Crystal	System	Theory	Remark	Mean bond length of Ca [Å]	Shortest bond of Ca [Å]	Effective coordination number of Ca	Largest displacement of Ca from its ideal site [Å]	Mean bond length of In [Å]	Shortest bond of In [Å]
perovskite-type CaTiO₃ with 2 In on the Ti sublattice and 1 vacancy on the O sublattice per 8 formula units	space group P1, fully optimized lattice, most stable atomic arrangement found	r2SCAN+rVV10	not checked against measurements	2.434	2.294	6.8	0.40	2.113	2.073